Within rVV10, Sr3In2O4Te2 [No. 166] is found to have a cell parameter a of 3.655 angstrom, a c-axis lattice parameter of 59.56 angstrom, a density ρ of 5.867 g/cm³, a mean NN distance of 2.683 angstrom, a minimum first-shell coordination distance d_min of Sr of 2.550 angstrom and a longest Sr bond length in the first coordination shell of 2.593 angstrom. TiRu6Al [No. 25] was studied in MGGAC, where its N(E) within ~0.2 eV of EF equals 0.889 states/eV per atom. Within GGA-PBEsol, In2Al2AsSb3 [No. 42] is found to have a mh* (harmonic average over directions) of 0.079 m₀. In2Al2PAs3 [No. 35] (biaxially strained by -3% in the (001) plane) was studied in HSE, where its average volume per atom equals 24 Å³/atom. Within GGA-PBEsol, MnB4 [No. 58] (biaxially strained by +1% in the (100) plane) is found to have a longest B bond length in the first coordination shell of 2.145 angstrom and a lattice strain Δd/d0 of the (100) planes of -0.421 %. TiCo6Al6 [No. 71] (+2% biaxial strain in (001), no Poisson relaxation) was studied in SevenNet-l3i5 (machine-learned potential), where its strain-induced change in total energy equals 10.66 meV/atom and its mean in-plane normal stress in the tension-positive convention equals 6.311 GPa. Within r²SCAN, FeCo4Ni3 [Pmm2] is found to have a net magnetic moment μ of 1.5 μ_B/atom. Zr5Cu3 [No. 123] was studied in EAM (force field), where its Hill shear modulus equals 50.22 GPa, its Young's modulus (Voigt–Reuss–Hill average) equals 128.5 GPa, its elastic stiffness constant C11 equals 158.0 GPa, its elastic stiffness constant C12 equals 58.29 GPa, its elastic stiffness constant C13 equals 74.47 GPa and its elastic stiffness constant C33 equals 142.1 GPa. Ba4YSbSe8 [Cmmm] was studied in MACE-MPA-0 (machine-learned potential), where its average volume per atom equals 35 Å³/atom. Within HLE16, Pb3MgS4 [No. 123] (biaxially strained by +1% in the (001) plane) is found to have a theoretical band gap of 1.5 eV. BaAg2SiS3Se [No. 4] was studied in GGA-PBEsol, where its average volume per atom equals 23 Å³/atom. CsGeO6Br [No. 149] was studied in AM05, where its softest optical mode frequency at q = 0 (negative if unstable) equals 54.37 cm^-1.